Within HSE06 on r2SCAN geometries, an O atom (bonded to 1 Ga and 2 Zn; to 1 In, 1 Ga and 2 Zn without the defect; 2.67 Å from the defect) at an O vacancy holding one H (charge +1; as H on metal; the missing O was bonded to 1 In, 1 Ga and 1 Zn; nearest metals In at 1.8 Å, Zn at 2.5 Å, Ga at 2.6 Å, In at 3.2 Å and Zn at 3.4 Å) in amorphous 1:1:4 indium-gallium-zinc oxide (remark: such values missed their lab check; a learned potential made the glass) is found to have a ¹⁷O NMR quadrupolar coupling parameter C_Q of 5.24 MHz.
Within B2GP-PLYP-D3(BJ)//ωB97X-D3(BJ), the gas-phase ion-pair formation e⁻ + MoCpH2 → MoCpH⁺ + H⁻ + e⁻ (remark: not checked against measurements) is found to have a thermochemical threshold at 0 K of 8.48 eV.
the initial complex of CuCl with Zn(C₂H₅)₂ on the gas-phase ligand-exchange pathway to Cu(C₂H₅) + Zn(C₂H₅)Cl (in the singlet electronic state) was studied in PBE0-D3(BJ)//ωB97X-D3(BJ) (remark: not checked against measurements), where its enthalpy relative to the separated reactants at 298 K equals -136.9 kJ mol⁻¹.
Al–ligand bond cleavage on Al-terminated RuAl(100) (Al(N(CH₃)₂)F* → AlF* + N(CH₃)₂*) was studied in rev-vdW-DF2 (remark: this method puts whole depositions too far uphill), where its ΔEr (each adsorbed species calculated separately) equals 0.75 eV.
the isolated neutral Ru–Ru diatomic system (collision: head-on, energy: CM frame, electronic state: lowest found) was studied in scalar-relativistic ωB97M-V (remark: not checked against measurements), where its minimum internuclear distance at a collision energy of 1000 eV equals 0.686 Å and its minimum internuclear distance at a collision energy of 3000 eV equals 0.4875 Å.
Within DFT-HSE06, Sn at the Se position in sphalerite zinc selenide (remark: a charge may not be stable; the host's gap may be too narrow) is found to have a (-1/-2) CTL above the VBM of 2.31 eV and a (-1/-2) CTL below the CBM of 0.11 eV.
free-standing α-Al₂O₃ in the corundum structure (R-3c, (10-10) slab, thickness = 12 cation layers) (indices referred to a 4.8 × 4.8 × 13.0 Å cell, 2 O adsorbed as peroxide per 62 Å² surface cell on each side) was studied in r2SCAN+rVV10 (remark: not checked against measurements), where its mean effective coordination number CN_eff for cation plane 1 from the top surface and its counterpart from the bottom surface equals 4.1, its mean effective coordination number CN_eff for cation plane 2 from the top surface and its counterpart from the bottom surface equals 5.3, its mean effective coordination number CN_eff for cation plane 3 from the top surface and its counterpart from the bottom surface equals 5.7, its mean effective coordination number CN_eff for cation plane 4 from the top surface and its counterpart from the bottom surface equals 5.8, its mean effective coordination number CN_eff for cation plane 5 from the top surface and its counterpart from the bottom surface equals 5.8 and its mean effective coordination number CN_eff for cation plane 6 from the top surface and its counterpart from the bottom surface equals 5.8.
Within r2SCAN+rVV10, an O atom (bonded to Mo, and to Zn of the surface) of intact adsorbed MoO2Cl2 on amorphous InGaZnO₄ with 6.9 OH groups/nm² (θ = 0.86 nm⁻²) (remark: one small patch, and a learned potential made the glass; the surface is metastable, as it has a lower form; partly dissociated, with a bond stretched by over 18%; at best metastable, as a reacted form is lower; a bond of the surface opens) is found to have a bond length d(O-Mo) of 1.71 Å, an oxygen–zinc bond distance to the surface of 2.19 Å and a height above the topmost non-hydrogen atom of the adsorbate-free surface of 0.0 Å.
Within harmonic transition-state theory on r2SCAN+rVV10//rev-vdW-DF2, the reaction Ru(PhEt)(chd)* → Ru(cyclo[CH2CHCHCHCHCH])(PhEt)* + H* on Ru(0001) precovered with 10.1 H per nm² (1.59 nm² cell, PhEt: ethylbenzene, chd: 1,3-cyclohexadiene) (remark: the same calculation in rev-vdW-DF2 missed its lab check on clean surfaces' barriers; the search may have missed a lower arrangement of the layer; any barrier to entering the layer is left out; may be too fast, as any rise to the separated fragments isn't counted) is found to have a log10 of the reactive sticking coefficient at 300 °C, neglecting site blocking by the layer of 0.0.
Within PBE0-D3(BJ)/SMD//B3LYP-D4, H₃PO₄-mediated water attack that cleaves the Si–O bond of Si(OSiH₃)(CH₃)₂-OSiH₃ (a molecular model of a low-κ organosilicate) in aqueous solution (with 3 extra water molecules treated explicitly, 1 mol L⁻¹ etchant, direct pathway involving no adduct) (remark: this method missed its lab check; the change with temperature is unreliable) is found to have a log₁₀(k_TST/s⁻¹) per bond (80 °C, [etchant] = 1 M) of -3.9 and a log₁₀(k_TST/s⁻¹) per bond (160 °C, [etchant] = 1 M) of -2.7.
the gas-phase dissociative ionization e⁻ + IrCp(CO)(OH2) → IrCp(CO)⁺ + H2O + 2 e⁻ was studied in B2GP-PLYP-D3(BJ)//ωB97X-D3(BJ) (remark: not checked against measurements), where its thermochemical threshold at 0 K equals 7.88 eV.
Within optB88-vdW//rev-vdW-DF2, an adlayer of N(CH3)2 on Al-terminated θ-CuAl2(001) (1.46 nm² cell) (remark: not checked against measurements; the surface itself rearranges; at best metastable in rev-vdW-DF2; may be far too high, as forms that rebuild the surface were set aside) is found to have a mean formation energy per adsorbate at 6.2 per nm², referenced to CH₄(g), NH₃(g) and H₂(g) of 1.37 eV.